Simulation summary

We ran HSE06 hybrid DFT on rhombohedral CoNi3Si4 (space group R3, No. 146) and found that its density of electronic states g(E) within roughly 0.2 eV on either side of the Fermi level is 0.153 states/eV per atom.
When hexagonal Zr4NiGaN2 (space group P-6m2, No. 187) (under biaxial strain of +1.5% in the (0001) plane, other dimensions fixed) is calculated with r2SCAN meta-GGA, the mean NN distance is 2.429 Å, the min. Ni–1NN distance is 2.692 Å and the longest Ni bond length in the first coordination shell is 2.692 Å.
We ran r2SCAN meta-GGA on NaEuAg2Cu2Ge4 (space group C222) and found that its formation enthalpy is -0.2 eV per atom.
We ran OFR2 on rhombohedral Ba2Cu3 (space group R-3m, No. 166) and found that its calculated VBM–CBM gap is 0.0 eV.
When monoclinic La3Ni4Ga2 (space group C2/m, No. 12) is calculated with r2SCAN meta-GGA, the density of electronic states g(E) within roughly 0.2 eV on either side of the Fermi level is 0.752 states/eV per atom.
When trigonal elemental sulfur (S) (space group P3221, No. 154) is calculated with DFT-LDA (remark: doubtful: it relaxed to a cell whose proportions differ from the given one's by over 8%), the lowest zone-center optical phonon frequency (negative if imaginary) is 177.1 cm⁻¹.
We ran DFT (PBEsol) on tetragonal MnAg5Al (space group P4/mmm, No. 123) and found that its formation enthalpy is 0.2 eV per atom.
We ran HSE06+D3(BJ) on triclinic C4H12F4O2Se2Sn2 (space group P-1, No. 2) and found that its calculated E_g^dir is 5.017 eV.
When hexagonal BaPt2Si (space group P63/mmc, No. 194) is calculated with DFT (PBEsol), the density of electronic states g(E) within roughly 0.2 eV on either side of the Fermi level is 0.497 states/eV per atom, the shear modulus (VRH average) is 27.29 GPa, the Young's modulus (Voigt–Reuss–Hill average) is 74.22 GPa, the c11 is 151.9 GPa, the c12 is 87.83 GPa and the c13 is 55.42 GPa.
We ran TM on L12 VCo3 ((001) in-plane biaxial strain of +1.6%) and found that its calculated VBM–CBM gap is 0.0 eV.
When hexagonal uranous-uranic oxide is calculated with DFT (PBEsol), the formation enthalpy is -3.1 eV per atom. In the lab, U3O8 (orthorhombic, Amm2) shows a formation enthalpy of -3574.8 kJ/mol (298 K).
We ran PET-MAD-S 1.6 (machine-learned potential) on monoclinic silver disilicate (Ag6Si2O7) (space group P2/c, No. 13) (under uniaxial strain of +1.5% in the [010] direction) and found that its E_strained − E_unstrained is 0.499 meV atom⁻¹ and its σ_uniaxial (tensile > 0) is 0.728 GPa.
We ran OFR2 on K3Li2Nb5O15 (space group P4/mbm) and found that its calculated VBM–CBM gap is 1.8 eV. As measured, K3Li2Nb5O15 (P4bm) has a band gap of 3.2 eV (298 K).
We ran r2SCAN meta-GGA on FrKNaBi (space group P-3m1) (on the lattice of FrKNaSb) and found that its K_0 is 13 GPa.
We ran PBEsol+SOC on ZrPo (space group P63/mmc) (+1.5% uniaxial strain along [1-100], other dimensions held) and found that its density of electronic states g(E) within roughly 0.2 eV on either side of the Fermi level is 0.341 states/eV per atom, its E_strained − E_unstrained is 2.091 meV atom⁻¹ and its σ_uniaxial (tensile > 0) is 1.768 GPa.
We ran r2SCAN meta-GGA on monoclinic Ba6Sr5CaMg4 (space group C2/m, No. 12) (under biaxial strain of +2% in the (010) plane, other dimensions fixed) and found that its calculated VBM–CBM gap is 0.0 eV.
We ran DFT (PBEsol) on CoRh6Au (space group P4/mmm) (remark: not the ground state) and found that its mean atomic volume is 14 Å3/atom.
We ran DFT (PBEsol) on tetragonal Hf4MnPd3 (space group P4/mmm, No. 123) and found that its mean atomic volume is 17 Å3/atom.
When C11H24Cl6Ga2Te2 (space group P-1) is calculated with LC-ωPBE, the calculated E_g^dir is 10.26 eV.
When triclinic Zn5HgTe6 (space group P1, No. 1) is calculated with PET-OMAD-S (machine-learned potential), the mean atomic volume is 26 Å3/atom.
When triclinic Zn4Si3GeO12 (space group P-1, No. 2) (pressure: 7.5 GPa) is calculated with HSE06 hybrid DFT, the calculated VBM–CBM gap is 5.7 eV.
We ran r2SCAN meta-GGA on orthorhombic CoNi6AgAl8 (space group Cmmm, No. 65) and found that its density of electronic states g(E) within roughly 0.4 eV on either side of the Fermi level is 0.378 states/eV per atom, its spin polarization near E_F is -3.54 % and its maximum spin magnetic moment on a single atom is 1.015 Bohr magnetons.
We ran r2SCAN meta-GGA on rhombohedral Al5P2AsSb2 (space group R3m, No. 160) (R3m ordering, 21% unlike pairs) and found that its harmonic mean of the directional hole effective masses is 0.318 m₀ and its total energy with respect to the R3m configuration with 29% unlike-atom pairs is -0.259 meV atom⁻¹.
We ran HSE06 hybrid DFT on Mn4PAs3 (space group Pm) (+2.4% uniaxial strain along [001]) and found that its net magnetization is 1.4 Bohr magnetons per atom.